Task: estimate the HSE06-D3(BJ)//r2SCAN+rVV10 result for the reaction O-HfCl3* + OH → O-HfCl2(OH)* + Cl (ligand's substitution by a radical; following O-H* + HfCl4 → O-HfCl3* + HCl; the grafted Hf is bonded to one O and one OH of the surface) on α-cristobalite SiO2(101) surface with a single-silanol density of 4.9 nm⁻² (1.63 nm² slab cell) (remark: not checked against measurements; a lower path may exist; the saddle may be that of another motion).
Answer: ETS − E(separated reactants) -0.68 eV and activation energy of the reverse reaction starting from the adsorbed products 0.03 eV

Task: estimate the B2GP-PLYP-D3(BJ)//ωB97X-D3(BJ) result for the gas-phase dissociation GeMe3(NMe2) → GeMe2(NMe2) + CH3 (remark: not checked against measurements).
Answer: ΔE_diss(0 K) 3.24 eV

Task: estimate the r2SCAN + transition-state theory result for an O vacancy in amorphous InGaZnO4 (cooled at 3 K/ps) (168-atom sample no. 1) (remark: a learned potential made the glass; not checked against measurements).
Answer: Arrhenius activation energy of the defect diffusivity (q = +2, 100–400 °C) 1.53 eV and common logarithm of the pre-exponential diffusion constant D₀ in cm² s⁻¹, charge state +2, 100 to 400 °C -0.3

Task: estimate the optB88-vdW//rev-vdW-DF2 result for the reaction AlCl3* → AlCl2* + Cl* on Al/Ni-terminated NiAl(110) precovered with 7.5 Cl per nm² (simulation cell of 0.94 nm² in the surface plane) (remark: the same calculation in rev-vdW-DF2 missed its lab check on clean surfaces' barriers; the barrier may be too high, as the path starts above the reactants' lowest state; the saddle has no imaginary mode on a rigid slab; any barrier to entering the layer is left out).
Answer: transition-state energy relative to the gas-phase reactant 0.35 eV

Q: What does optB88-vdW//r2SCAN+rVV10 give for the reaction HfCpCl3 → C5H4Cl3Hf* + H* (by C-H scission; HfCpCl3 = trichloro(cyclopentadienyl)hafnium) at a full inhibitor layer of (dimethylamino)trimethylsilane (bound by SiMe3(NMe2) → SiC5H14N* + ½ H2; 1.9 per nm²) on bare Ru(0001) surface (lateral cell area: 1.57 nm²) (remark: not checked against measurements; the inhibitors move aside, over an unknown barrier)?
A: The reaction energy before product desorption, relative to the separated reactants is -1.01 eV.

Q: What does rev-vdW-DF2 on r2SCAN+rVV10 geometries give for one NO molecule in hydrogenated silicon nitride glass (SiN:H, H atomic fraction 20%) represented by Si44N62H26 (deepest energy well in a single cell, centered 2.2 Å from the closest atom of the undisturbed matrix, with a closest contact of 2.25 Å between N and H) (remark: not checked against measurements; the glass is a bond-switching model; the search can miss sites where the gas takes an electron or reacts)?
A: The energy of solution from the gas phase (negative if energetically favourable) is -0.09 eV.

Task: estimate the ωB97X-D3(BJ) result for gaseous AlMe3(py)⁺ (doublet, cation of: trimethyl(pyridine)aluminium).
Answer: shortest center-to-ligand Al-C distance 1.937 Å, largest Al–C separation between centre and ligand 2.366 Å, internuclear separation R(Al–N) 1.963 Å, minimum C-Al-C angle 99 °, largest ∠C–Al–C 133 ° and smallest carbon–aluminum–nitrogen angle 97 °

Q: What does rev-vdW-DF2 give for a 4-atom Cu cluster on Si(100)-(2×1), with one NH2 and one H on each dimer, and every NH2 on the same side of the row (lowest form found, unreacted with the surface) (remark: the same calculation in r2SCAN+rVV10 missed its lab check; an atom lies within the surface; may include a change of the surface itself; includes the cost of raising sunken adatoms to the surface; rests on an intact structure that is metastable against reacting with the surface)?
A: The energy released per atom when isolated adatoms aggregate into the cluster (positive if exothermic) is 0.67 eV and the binding energy of one atom to the rest of the adsorbed cluster, relative to an isolated adatom (positive if bound) is 0.67 eV.

Task: estimate the LAK on r2SCAN geometries result for an O atom (bonded to 2 In and 1 Ga; 2.68 Å from the defect) at an O vacancy (charge 0; the missing O was bonded to 1 In, 1 Ga and 2 Zn; nearest metals In at 1.5 Å, Ga at 1.8 Å, Zn at 1.8 Å, Zn at 2.8 Å and Ga at 3.7 Å) in a-In–Ga–Zn–O with cation ratio In:Ga:Zn = 2:1:1 (remark: such values missed their lab check; a learned potential made the glass).
Answer: ¹⁷O C_Q 3.67 MHz

Q: What does LAK on r2SCAN geometries give for an O atom (bonded to 1 Ga and 3 Zn; 3.47 Å from the defect) at interstitial H (charge +1; as a hydroxyl; nearest metals Zn at 2.3 Å, Zn at 2.4 Å, Zn at 2.4 Å, Zn at 2.6 Å and Zn at 2.7 Å) in a-In–Ga–Zn–O with cation ratio In:Ga:Zn = 1:1:4 (remark: such values missed their lab check; a learned potential made the glass; includes a lasting rearrangement of the glass; the sign means little, as η is near 1)?
A: The ¹⁷O C_Q is 1.90 MHz.

Q: What does rev-vdW-DF2//r2SCAN+rVV10 give for the reaction O-H* + AlMe2(OiPr) → O-AlMe(OiPr)* + CH4 (first ligand exchange) on hydroxylated monoclinic HfO2(001), with 7.6 bridging OH per nm² (1.06 nm² cell) (remark: not checked against measurements)?
A: The pre-reaction adsorption energy (negative = energetically favorable) is -2.48 eV, the E_rxn (non-interacting reactants to non-interacting products) is -2.43 eV, the ΔE from infinitely separated reactants to infinitely separated products for the best of the sites tested is -4.00 eV, the energy of the adsorbed products relative to the separated reactants, prior to desorption is -2.60 eV and the desorption energy of the gaseous byproduct is 0.17 eV.

Task: estimate the PBEsol ΔSCF on r2SCAN+rVV10 geometries result for a surface O atom (bonded to Zn, and to Hf of the adsorbate; 0.6 Å above the adsorbate-free surface's top heavy atom) beside the adsorbed product of the step O-H* + HfCl4 → O-HfCl3* + HCl on hydroxylated wurtzite ZnO(0001) surface with 5.6 OH per nm² in bridge sites (adsorbate coverage of 0.92 per nm²) (remark: its lab check passed, but had no case like this; the slab has an unscreened polarization field; the slab's own field lowers the top's lines by roughly 0.2 eV against the substrate's; the product may have lower forms).
Answer: O 1s XPS peak position on a binding-energy scale zeroed at the adsorbate-free surface's vacuum level and calibrated with one measured line 532.67 eV and O 1s binding energy shift relative to the substrate peak -0.86 eV